α-quartz silicon dioxide (space group P3₂21), sulfur–germanium complex (SO–GeSi), minimum-energy configuration at every charge state; HSE06 hybrid DFT (remark: not checked against measurements); V_rel (q = 0): 23.5 Å^3; dE_f/dε for biaxial strain in the (001) plane, tension positive, q = 0: -90 meV/%; dE_f/dε for uniaxial stress ∥ [100] (ε > 0 in tension, q = 0, min. over orientations): -68 meV/%; highest slope of formation energy vs. tensile strain among defect orientations, uniaxial stress along [100], charge 0: -30 meV/%
Ga dangling bond back-bonded to three N atoms near the Al₂O₃/Al₀.₂₅Ga₀.₇₅N(0001) interface, 0.9 Å into the Al0.25Ga0.75N from interface 1, the Ga face, (0001), of Al0.25Ga0.75N against Al2O3, total charge 0, reaction: Ga-H + NH3 → Ga-NH2 + H2; HSE06 + transition-state theory with a kT/h prefactor (remark: one path at one site in one model; an end point may not be fully relaxed; the path dips below its start; not checked against measurements); decadic logarithm of the forward rate constant in 1/s, corrected for zero-point energy, at 125 °C: 6.2; decadic logarithm of the forward rate constant in 1/s, corrected for zero-point energy, at 400 °C: 9.1
zinc adatom on osmium (0001); transition-state theory on RPBE with r2SCAN+rVV10's prefactor (remark: the same calculation in r2SCAN+rVV10 missed its lab check on barriers; only a scale, as the barrier is under 3 kT); single-path hopping rate in the most favourable direction at 250 °C: 2.2e+11 s⁻¹; single-path hopping rate in the most favourable direction at 400 °C: 3.6e+11 s⁻¹
hydroxylated monoclinic HfO₂(1̄11) with 2.3 terminal and 2.3 bridging OH/nm², reaction Ni(CO)4 → Ni(CO)3* + CO (neutral ligand's displacement), in-plane supercell area 1.31 nm²; ωB97M-V//r2SCAN+rVV10 (remark: not checked against measurements); activation energy from the adsorbed state: 1.22 eV; ΔETS with reactants at infinite separation as reference: 0.40 eV; reverse activation energy from the adsorbed products: 0.83 eV; energetic span of the reaction path, desorption included (largest rise from any state to a later one): 1.22 eV
zinc-blende gallium antimonide (space group F4̄3m), vacant antimony site (VSb), charge +1, atom: Ga with 3 Sb at 2.60 to 2.61 Å, 3.2 Å from the defect; HSE06 ΔSCF on r2SCAN geometries (remark: such values missed their lab check, which had only other elements; one k-point can split like atoms by about 0.3 eV); Ga 2p core-level shift relative to the perfect crystal: 0.71 eV
a bilayer of GaSe-type GaInSe2 (Se-Ga-In-Se from the bottom) midway between AbbA BccB and AbbA CaaC stacking, sites lettered from the bottom, anions in capitals; DFT-LDA (remark: not checked against measurements); ΔE vs. AbbA BccB stacking: 20.05 meV per unit cell; vertical separation between the closest atomic planes of neighboring layers: 3.125 Å; ΔV (top vacuum − bottom vacuum): -439.2 mV
cubic Ni₃Si (trinickel silicide) (space group Pm3̄m), one Br atom captured by the Si monovacancy, Br adjacent to 12 Ni; r2SCAN meta-GGA; Br LVM energy (lowest of 3 modes, fixed host): 17 meV; energy quantum of the second-highest of the three localised bromine vibrations with the host held fixed: 17 meV; highest of the three localised-mode energies of bromine (frozen host): 17 meV
α-Al2O3 (space group R-3c), Pt on Al's site, charge +2, spin 1/2, about C1 symmetry, nucleus: Pt with 6 O at 1.90 to 1.98 Å, part of the defect and with the most spin; r2SCAN on HSE06 geometries (remark: transition-metal guests' couplings missed their lab check; much of the isotropic part may be the PAW potential's error; the orbital term is left out, and may be large; in a test radical the isotropic part was over 25% off the all-electron value); isotropic ¹⁹⁵Pt hyperfine coupling constant A_iso: -364 MHz
zinc-blende indium(III) phosphide (space group F4̄3m), lanthanum interstitial (Laᵢ), lowest-energy state along the hop path; r2SCAN meta-GGA (remark: a rival form or path lies close; this method missed its lab check); one third of the trace of the isotropic elastic dipole tensor, Tr(P)/3, in the +3 charge state with the Fermi energy at the valence-band edge (positive if the defect expands the lattice): 21.2 eV
non-crystalline In-Ga oxide of metal composition In:Ga = 2:1, O atom (neighbours Ga at 1.91 Å (which has 6 O), In at 2.06 Å (5 O), In at 2.12 Å (6 O)), no defects, quench #5; LAK ΔSCF on r2SCAN geometries (remark: not checked against measurements; a learned potential made the glass); ΔEB(O 1s) with respect to the pristine-film O average: -0.49 eV
pristine Pt(111), ordered monolayer of the amine C6H7N (R-NH2 → RNH2*, R = phenyl), molecules packed at 5 per nm², 2 to a cell; rev-vdW-DF2 (remark: this kind of calculation missed its lab check; such changes were mostly too negative; not every molecule is bonded to the surface); work function shift ΔΦ on coating: -2.11 eV
wurtzite aluminum nitride, nitrogen–sulfur complex (Nᵢ–S_N), charge 0, Cs symmetry, local vibrational mode: the highest of 2, shared by the defect's S and N; r2SCAN meta-GGA (remark: may lie within the host's longitudinal optical band); vibrational frequency in the harmonic approximation: 946 1/cm; harmonic vibrational frequency (72-site supercell, single k-point): 939 1/cm; harmonic wavenumber after ¹⁴N → ¹⁵N isotopic substitution at the defect N atom: 928 1/cm; harmonic frequency with ³⁴S substituted for the defect's ³²S: 939 1/cm
monolayer CdCl₂ sliding on monolayer HfSe₂ from the antiparallel AbC AcB to the antiparallel AbC BaC configuration, stacking listed bottom to top, anions in uppercase, layers strained to a common in-plane lattice constant; rev-vdW-DF2 (remark: not checked against measurements; sensitive to the choice of valence shells); Eb (AbC AcB stacking): 14.68 meV Å⁻²; sliding barrier out of AbC AcB stacking: 16.55 meV per unit cell; sliding barrier per area out of AbC AcB stacking: 1.348 meV Å⁻²; sliding barrier out of AbC BaC stacking: 8.44 meV per unit cell; interlayer shear strength τs out of AbC AcB stacking: 288 MPa
unsupported (1̄11) nanosheet comprising 6 cationic layers of m-Hf₀.₅Zr₀.₅O₂ (P21/c), Hf–Zr alternating planes, no adsorbates, 2 In_Hf + 1 V_O / 44 Å², dopants in cation layer 2 counted from the surface; r2SCAN+rVV10 (remark: this method missed its lab check; includes a move of the O vacancy to the surface); In dopant segregation energy referenced to the mid-film position, negative for favorable segregation: -0.336 eV per In
the aqueous oxidation of the Ge-Si bond of GeH3-SiH3 (a cluster model of SiGe) by ClO⁻, 3 further explicit waters, etchant at 1 mol/L, an alternative to the lowest path found, multistep oxidation; DLPNO-CCSD(T)/CBS//B3LYP-D4 plus ωB97M-V/SMD solvation (remark: this method missed its lab check; the vibrations don't confirm a saddle; only the oxidant's O transfer was searched, and its Cl transfer may be much faster; ωB97M-V's barriers for Ge and SiGe are far above those from measured etch rates); Gibbs energy of activation at 25 °C taken as the largest increase from the reactants or any preceding minimum: 61.2 kJ/mol
gas-phase dissociative ionization e⁻ + Mg(NMe2) → Mg + NMe2⁺ (rearranged) + 2 e⁻; B2GP-PLYP-D3(BJ)//ωB97X-D3(BJ) (remark: not checked against measurements); thermochemical threshold at 0 K: 7.04 eV
gaseous Mg(EtCp)(NH2)⁻, doublet, anion of: amido(ethylcyclopentadienyl)magnesium; ωB97X-D3(BJ) (remark: the ion is at best metastable); Mg partial atomic charge (Hirshfeld): 0.06 e; Hirshfeld charge of the ethylcyclopentadienyl group: -0.61 e; Hirshfeld charge of the amido ligand: -0.45 e; spin population (Hirshfeld) of the magnesium atom: 0.75; Hirshfeld spin population on the ethylcyclopentadienyl ligand: 0.17; Hirshfeld spin density on the amido ligand: 0.08
F/Ge(100) at a coverage of 9.4 nm⁻² (substrate initially bare with p(2×2) buckled dimers), recoil ejection of F from the surface, topmost F, bonded to 1 surface Ge atom, initial velocity along the outward normal, 1.28 nm² supercell, T = 0 K; r2SCAN meta-GGA (remark: this method missed its lab check on differences between elements' cohesive energies); frozen-geometry removal energy E_rem of neutral F: 4.95 eV
MoO₂(CH₃O)Br + CH₃OH → MoO₂(CH₃O)₂ + HBr (gas-phase protonolysis); CCSD(T)//ωB97X-D3(BJ) (remark: the same calculation in ωB97M-V missed its lab check on transition metals' reaction enthalpies); 298 K reaction enthalpy: 25.3 kJ/mol
amorphous phase of In-Ga-Zn-O with 1:2:1 cation stoichiometry, O atom (bonded to 1 In and 2 Ga; 3.56 Å from the defect) (the higher in coupling of 2 such) at an O vacancy holding two H (charge +2; as one H on metal and a hydroxyl; the missing O was bonded to 1 In, 1 Ga and 1 Zn; nearest metals Zn at 1.9 Å, Ga at 2.1 Å, In at 2.9 Å, Ga at 3.3 Å and Ga at 3.3 Å); r2SCAN meta-GGA (remark: such values missed their lab check; a learned potential made the glass); ¹⁷O NMR quadrupolar coupling parameter C_Q: 5.12 MHz; quadrupolar asymmetry parameter ηQ: 0.65
(101̄0)-oriented β-Si₃N₄ covered by NH₂ and NH species at respective areal densities of 4.5 and 4.5 per nm², etch step (*N)3SiF + HCl(g) → (*N)2SiClF + *NH (HCl breaking the Si-N back bond), A_cell = 1.32 nm²; HSE06-D3(BJ)//r2SCAN+rVV10; calculated band gap of the thin slab before the reaction step, including surface states: 4.86 eV; HOMO level of the slab before the etch step (E_vac = 0): -5.67 eV; LUMO level of the slab before the etch step (E_vac = 0): -0.81 eV; calculated HOMO–LUMO gap of the thin slab with the reaction products adsorbed, including surface states: 4.75 eV
amorphous phase of In-Ga-Zn-O with 4:1:1 cation stoichiometry, In atom (with a share of the trapped electrons; neighbours O at 2.06, 2.21, 2.25 and 2.29 Å; nearest metal In at 2.87 Å; 1.88 Å from the defect) at an O vacancy (charge 0; the missing O was bonded to 3 In and 1 Zn; nearest metals In at 1.9 Å, In at 2.2 Å, Zn at 2.5 Å, In at 2.6 Å and Ga at 3.2 Å); r2SCAN meta-GGA (remark: a learned potential made the glass); defect-induced increase in the s-electron population of the atom's sphere: 0.13
periclase (magnesia), nitrogen–lithium complex (NO–LiMg), charge -1, spin 1/2, about C4v symmetry, nucleus: O with 1 Li at 2.04 Å and 5 Mg at 2.04 to 2.08 Å, 4.27 Å from the atom with the most spin; r2SCAN on HSE06 geometries (remark: in a test radical the isotropic part was over 25% off the all-electron value); ¹⁷O hyperfine coupling (Axx + Ayy + Azz)/3: -0.55 MHz; ¹⁷O anisotropic HFCC A_aniso (A∥ = A_iso + 2A_aniso): -0.34 MHz
(2×2) fcc-hollow O adlayer (0.25 ML) on Ir(111) with a further 3.9 F per nm² adsorbed, 1.02 nm² slab cell; r2SCAN+rVV10; mean Bader charge per added fluorine atom bonded to 1 Ir: -0.57 e; mean F-Ir bond length for added F bonded to 1 Ir: 1.932 Å